When SrCoPdO6 (space group P-31m) (uniaxially strained by +2% along [0001]) is calculated with optPBE-vdW, the largest spin moment on one atom is 1.100 μB.

We ran MEAM (force field) on Cr8Co (space group I4/mmm) (uniaxially strained by -1.2% along [100]) and found that its volume is 11.7 Å³ per atom.

When Ni12AlP3 (space group P4/mmm) (-1.6% biaxial strain in the (100) plane) is calculated with HISS, the computed band gap is 0.00 eV.

We ran MACE-MPA-0 (machine-learned potential) on Co2In (space group C2/m) (remark: without LO-TO splitting) and found that its highest zone-center phonon frequency is 188 cm⁻¹.